Calculated properties

A (001)-oriented surface of orthorhombic Ga5Ge2Nb6Si5 (space group No. 51) was studied in DFT-r2SCAN, where its work function φ equals 4.33 eV. Within DFT-HSE06, tetragonal MnO8Ti3 (space group No. 115) is found to have a calculated direct gap Eg^dir of 1.86 eV. trigonal O6RuTeTl (space group No. 163) was studied in DFT-r2SCAN, where its calculated direct gap Eg^dir equals 0.76 eV. Within r2SCANh, Ca15Zn4GeO20 (space group P1) is found to have a magnetic moment per atom of 0.00 μB per atom. Within r2SCAN+rVV10, tetragonal BaGa2Se8Si2 (space group No. 89) is found to have a magnetic moment per atom of 0.00 μB per atom. Within r2SCAN+rVV10, tetragonal Al2CuN4P (space group No. 82) is found to have a shear modulus of 124 GPa and a Young modulus of 315 GPa. Within r2SCAN+rVV10, monoclinic C5Mg3Mn2N10 (space group No. 12) is found to have a largest atomic magnetic moment of 4.16 μB, a spontaneous magnetization of 0.00 T and an energy advantage of parallel spin alignment over the best alternative arrangement of -41 meV per magnetic atom. Within DFT-r2SCAN, GaSiAsSe (space group R3m) is found to have a shear modulus of 18 GPa and a Young modulus of 43 GPa.